Computed values

Formula; Symmetry; System; Functional; Result
Ba2Se3; P-1; (001) surface, 6.5 Å film; r2SCAN; "mean nearest-neighbor separation 2.927 angstrom; slab thickness between the outermost nuclei 3.552 angstrom; shortest interatomic distance 2.737 angstrom"
BaPtAl2; R3m; (11-20) surface, 6.5 Å film; HSE06; computed band gap Eg 0.00 eV
Ba2GeAs2; P21/c; Si substituting for As (site 2 of 2), 1 in 16; r2SCAN; "unit-cell edge length a 8.823 angstrom; unit-cell parameter b 9.762 angstrom; unit cell dimension c 7.715 angstrom; d_avg (doped site to nearest atom) 2.312 angstrom; change in average atomic volume 0.216 %"
VNi₆Ge₆; #191; -; PET-OMat-S (machine-learned potential); "G_VRH 55.54 GPa; polycrystalline Young's modulus (Hill) 147.7 GPa; C11 189.3 GPa; C12 110.3 GPa; C13 105.5 GPa; C33 309.2 GPa"